formula  symmetry  method  c-axis resistivity–mean free path product [10⁻¹⁶ Ω m²]
tetragonal Ti2VWN2  P4mm  DFT-PBEsol  43.49